Calculated properties

With DFT-r2SCAN, we obtain for rhombohedral ZnLi in R-3m a calculated bandgap energy of 0.00 eV.

With DFT-PBE, we obtain for a two-dimensional (2D) nanosheet of Si3C5 an a-axis length of 3.017 Å, a unit-cell parameter b of 5.204 Å, a mean NN distance of 1.592 Å, an out-of-plane distance between the outermost atoms of 3.208 Å, a shortest C–X distance (X in the first shell) of 1.373 Å and a maximum first-shell C–neighbour separation r_max of 1.728 Å.

With DFT-PBEsol, we obtain for monoclinic Sn3Ge in C2/c (biaxially strained by -2.4% in the (001) plane) (remark: doubtful) a ΔE vs. the undeformed cell of 8.557 meV atom⁻¹.

With DFT-PBEsol, we obtain for LiNO3 in R-3c (+0.5% uniaxial strain along [11-20]) a cell volume per atom of 9.5 Å3/atom.